First-principles data

* Ba3N3Os [P63/m], carriers: holes: HSE06 with spin-orbit coupling where it matters, at 300 K (remark: without spin-orbit coupling) density-of-states mass of the holes in HSE06 2.30 mₑ